Compound, Symmetry, System, Functional, Remark, Result
a-InGaZnO (In:Ga:Zn = 2:1:3), -, "O atom (neighbours Ga at 1.84 Å (which has 4 O), Ga at 1.86 Å (5 O), Zn at 1.92 Å (3 O); 2.78 Å from the defect) at interstitial H (charge -1; as H on metal; nearest metals Zn at 1.6 Å, Zn at 1.7 Å, Ga at 2.5 Å, Zn at 2.5 Å and Ga at 3.0 Å)", HSE06 on r2SCAN geometries, such values missed their lab check; a learned potential made the glass; usually not the lowest form at this charge, oxygen-17 quadrupolar coupling C_Q -4.70 MHz; asymmetry parameter η of the electric field gradient tensor 0.63
an extra Ag atom in amorphous Si4O5N2, -, mean over cells' lowest sites, DFT (r2SCAN), not checked against measurements; a learned potential made the glass; charge or spin leaves the guest in some cells, ε(+1/0) − Ev 2.25 eV; ε(0/−1) − Ev 2.83 eV
IrSi, Pnma, Cl trapped at a vacancy of Si, PBEsol on rescaled r2SCAN geometries, "not checked against measurements; the small cell strains the interstitial, raising its energy", log₁₀(N_vac/N_host) for a trapped Cl fraction of 0.5 at T = 100 °C -60.7; log₁₀(N_vac/N_host) for a trapped Cl fraction of 0.5 at T = 400 °C -33.9; log₁₀(N_vac/N_host) for a trapped Cl fraction of 0.5 at T = 800 °C -21.4
gaseous Ti(SH)3, -, name: tris(sulfanyl)titanium, binary-encounter-Bethe (BEB) theory on Hartree-Fock orbitals with an ωB97M-V threshold, not checked against measurements; its ionization threshold is unsure, electron-impact total ionization cross section (TICS) at 10 eV 0.159 Å²; electron-impact total ionization cross section (TICS) at 12 eV 1.01 Å²; electron-impact total ionization cross section (TICS) at 15 eV 3.32 Å²
Co, "P63/mmc, No. 194", "F at a vacancy trap site, ferromagnetic phase, 9 Co in the first coordination shell of F", RPBE, -, smallest ħω of the three localized F modes in a rigid host lattice 18 meV; intermediate ħω of the three localized F modes in a rigid host lattice 18 meV; highest of the three localised-mode energies of fluorine (frozen host) 25 meV
amorphous SiO2 surface carrying 4.1 × 10¹⁴ OH/cm², -, "band of the bend of CH bonded to two C and Hf (the 6th highest in wavenumber of 6 such; 3 modes per cell) at the reacting site before the step O-H* + (O)2Hf(C5H5)(NMe2)* → (O)3Hf(C5H5)* + HNMe2 (earlier: HfCp(NMe2)3 binds at O-H and loses NMe2 as HNMe2, then the grafted group loses NMe2 as HNMe2 to another O-H), A_cell = 1.5 nm²", DFT-PBEsol, "not checked against measurements; one small patch, and a learned potential made the glass", IR intensity per cell with the field normal to the surface 120 km/mol
"wz-ZnO with In and compensating vacancies on 8.33% and 4.17% of the cation lattice sites, respectively", -, "σ = 0, single SQS configuration, Zn42In4O48", DFT (r2SCAN), not checked against measurements, stiffened longitudinal acoustic velocity along c 5.73 km s⁻¹
reaction HfCp2(NH)Cl* → HfCp2(NH)* + Cl* on Hf/N-terminated HfN(100), -, -, harmonic transition-state theory on optB88-vdW//rev-vdW-DF2, "the same calculation in rev-vdW-DF2 missed its lab check on barriers; an adsorbate's ring lies on the surface, and has nearly left its metal", "lg(k_rev/s⁻¹) at 300 °C, site-normalised, unit coverages 6.4"
a free-standing (101) film of 8 cation layers cut from non-polar orthorhombic (Pbcn) Hf0.5Zr0.5O2, -, "indexed on a 4.9 × 5.7 × 5.2 Å cell, Hf and Zr in alternate planes, with 2 H2O taken up on each face per 41 Å² cell", r2SCAN+rVV10, not checked against measurements; it may have no barrier to the lower form; sensitive to the arrangement of H; only metastable, average nearest-neighbour bond length in cation plane 7 starting from the higher-vacuum-level face 2.109 Å; average nearest-neighbour bond length in cation plane 8 starting from the higher-vacuum-level face 2.071 Å
a-InGaZnO (In:Ga:Zn = 1:3:2), -, "Ga atom (bonded to 4 O at 1.83 to 1.85 Å) (the higher in coupling of 2 such), quenched structure 8, no defects", DFT (r2SCAN), such values missed their lab check; a learned potential made the glass, gallium-71 quadrupolar coupling C_Q 21.4 MHz; asymmetry parameter η of the electric field gradient tensor 0.42
Ru2Al3, "I4/mmm, No. 139", "Li impurity, chemical potentials bounded by the elemental phases or spontaneous vacancy formation, competing compounds not considered", PBEsol on r2SCAN geometries, the same calculation in r2SCAN missed its lab check; this route is in doubt, "Q (V_Ru mechanism, equilibrium, Ru-rich, from the most stable site) 6.28 eV; activation energy for Al-vacancy-mediated diffusion at equilibrium under Ru-rich conditions, referenced to the most stable site 2.92 eV; activation energy for Ru-vacancy-mediated diffusion at equilibrium under Al-rich conditions, referenced to the most stable site 3.62 eV; Q (V_Al mechanism, equilibrium, Al-rich, from the most stable site) 5.85 eV"
cubic AlAs, -, "rhenium dopant on an aluminum site, using elemental reference phases for the atomic chemical potentials", hybrid DFT (HSE06), a hybrid suits this metal reservoir poorly; not checked against measurements, formation energy for EF in the middle of the band gap 3.93 eV; most stable charge state with the Fermi level at midgap 0.00 e; E_form at the VBM (q = +2) 2.98 eV; E_form at the VBM (q = +1) 3.19 eV; E_form at the VBM (q = 0) 3.93 eV; E_form at the VBM (q = -1) 5.91 eV